2H-tungsten disulphide (P6_3/mmc, no. 194), H_i center, 2H polytype, at the measured lattice, charge +1, atom: W with 1 H at 1.85 Å and 6 S at 2.39 to 2.44 Å, 1.9 Å from the defect by HSE06 ΔSCF on r²SCAN geometries (remark: such values missed their lab check, which had only other elements) -> W 4f core-level shift relative to the perfect crystal 0.86 eV
2H-tungsten diselenide, N_Se-V_Se pair, 2H polytype, at the measured lattice, charge -1, atom: W with 1 N at 1.99 Å and 4 Se at 2.52 to 2.54 Å, 2.0 Å from the defect by PBEsol ΔSCF on r²SCAN geometries (remark: such values missed their lab check, which had only other elements; the ground state's spin is unsure) -> W 4f core-level shift relative to the perfect crystal -0.29 eV
amorphous HfO2 on monolayer WSe2, W atom (bonded to 5 Se at 2.49 to 2.54 Å and 1 W at 3.09 Å; 2.5 Å from the defect's centre; 3.1 Å into the monolayer WSe2 from the interface) at a Se vacancy (charge -1; spin moment 1 μB; 1.6 Å into the monolayer WSe2 from the interface) in a stack by PBEsol ΔSCF on HSE06+D3(BJ) geometries (remark: atoms' shifts narrowly missed their lab check; one small model of the interface; the mean of any spin-split line) -> W 4f chemical shift relative to the same atom in the absence of the defect -0.66 eV
IGZO (InGaZnO4) (P2/m, no. 10), W_In-Zn_Ga pair, Ga and Zn ordered in rows, charge +2, on the In site with 6 O at 2.15 to 2.21 Å, atom: W with 6 O at 1.84 to 2.07 Å, part of the defect by r²SCAN ΔSCF (remark: such values missed their lab check, which had only other elements; less sure, as charge may have moved towards the hole) -> W 4f XPS chemical shift vs. W on the Ga site (q = +3) -0.73 eV, final-state component of the W 4f CLS (vs. W_Ga with q = +3) -0.19 eV